Simulation summary

HSE06 predicts that a neutral v_Al center (next to 3 Al and 7 Mg) in Al5Mg7Ba in Cm (26-atom supercell, referenced to the pure elements) (remark: doubtful: it includes the strain energy of another functional's geometry) has a defect formation energy of 0.73 eV.
HISS gives a W_V center (5-fold site) in V3Ti2C4 in C2/m (1 in every 9 substituted) a mean density of states in a window of roughly ±0.4 eV centred on EF of 0.281 states/eV per atom.
r2SCAN+D3(BJ)-ATM gives a W_Nb center (site 3 of 5) in ordered NbAs0.5P0.5 in C2 (1 in every 16 substituted) a substitutional energy of 1.52 eV.
r2SCAN+SOC predicts that the (001) surface of TaAsTe in Immm (thickness t = 6.4 Å) has a workfunction of 4.84 eV.
PBEsol predicts that a Pb_Ta center (site 2 of 3) in TaZrC2 in P3m1 (1 in every 9 substituted) has a substitutional energy of 7.80 eV.
HSE06 predicts that Ni5Pt2Mn3 in Pmmm has a mean density of states in a window of roughly ±0.2 eV centred on EF of 0.204 states/eV per atom, a spin polarization near EF of 2.26 % and a largest atomic spin magnetic moment of 4.027 μ_B.
r2SCAN predicts that InWBa2O6 in Fm-3m has a lattice constant a of 8.263 angstrom.
PBEsol gives a neutral Ca_Sr center in HgCaSrP2 in Cmc2_1 (30-atom supercell, referenced to the pure elements) a defect formation energy of 0.21 eV.